DFT results

rev-vdW-DF2 run on one ruthenium atom incorporated on the nickel sublattice of NiAl at 1.4 Å below the aluminum-terminated (100) face finished: height h of Ru above the top atoms of the bare surface = -1.18 angstrom, shift of Ru from its lattice site = 0.18 angstrom, Ru–Al NN distance = 2.47 angstrom, Ru–Ni NN distance = 2.87 angstrom, Bader charge on Ru = -2.79 e, maximum relaxation distance of any host atom = 0.12 angstrom